Calculated properties

Compound, Symmetry, Theory, Calculated band gap E_g [eV]
TaMoS3Te, P2/m, HSE06, 0.00